First-principles data

Task: estimate the r²SCAN+rVV10 result for a free-standing (010) film of 5 cation layers cut from polar orthorhombic (Pca21) HfO2 (polar axis c, bare) (remark: not checked against measurements; it may have no barrier to the lower form; only metastable; the k-mesh can miss a band edge).
Answer: ionisation energy on the higher-vacuum-level side 7.44 eV, ionization potential (IP) at the face with the lower vacuum level 7.37 eV, χ (face with higher E_vac) 3.39 eV, E_vac − E_CBM on the side where the vacuum level is lower 3.32 eV and calculated energy gap (counting any surface states) 4.05 eV

Q: What does RPBE//r²SCAN+rVV10 give for the reaction Ti* + 4 HCOOH(g) → Ti vacancy holding 4 H + Ti(HCOO)4(g) at a top Ti atom (originally bonded to 5 O) on bare rutile TiO2(110) (1.15 nm² cell) (remark: r2SCAN+rVV10 missed its lab check on which materials etch; sensitive to the slab's thickness)?
A: The overall reaction energy per removed atom is 0.22 eV.

Q: What does LAK on r²SCAN geometries give for an In atom (bonded to 5 O at 2.02 to 2.24 Å) in non-crystalline In–Ga–Zn oxide with [In]:[Ga]:[Zn] = 3:1:2 (undefected host, quenched structure no. 4) (remark: such values missed their lab check, which had only other elements; a learned potential made the glass)?
A: The ¹¹⁵In nuclear quadrupole coupling constant (C_Q) is -104 MHz.

Q: What does HSE06 on r²SCAN geometries give for an In atom (bonded to 6 O; 3.59 Å from the defect) at interstitial H (charge -1; as a hydroxyl; nearest metals Ga at 2.4 Å, Zn at 2.7 Å, Ga at 2.8 Å, Zn at 2.8 Å and Zn at 3.0 Å) in non-crystalline In–Ga–Zn oxide with [In]:[Ga]:[Zn] = 3:1:1 (remark: such values missed their lab check, which had only other elements; a learned potential made the glass; it may ionize in a larger cell; metals trap two of the electrons, and in HSE06 such forms are almost never as stable as charge +1; includes a lasting rearrangement of the glass; the sign means little, as η is near 1)?
A: The ¹¹⁵In nuclear quadrupole coupling constant (C_Q) is -176 MHz.